Computed values

## B6 O18 Pb8 Zn1 (space group R-3, #148)
r2SCAN results
specific heat at constant volume at 298 K: 0.281 J g⁻¹ K⁻¹